First-principles data

Calculations on 1T-SnSe2 (-0.5% (0001) biaxial strain) with PBE+D3(BJ) (remark: without LO-TO splitting) yield a top zone-centre optical mode of 243 1/cm.

Calculations on InBPAs (space group P3m1, trigonal) with DFT (LDA) yield an electronic density of states near the Fermi level (within about 0.2 eV) of 0.080 states/eV per atom.

Calculations on In4Al2N3P3 (space group Cm, monoclinic) with DFT-PBE yield a volume of 18.8 Å³ per atom.

With DFT-PBE, we obtain for CoPtCu (space group I4mm, tetragonal) a mass per unit volume of 13.48 g cm⁻³, a ⟨dNN⟩ of 2.567 Å, a lattice parameter along the a axis of 2.708 Å, a unit cell dimension c of 10.67 Å and an avg. NN distance at the Pt site (12 neighbors) of 2.667 Å.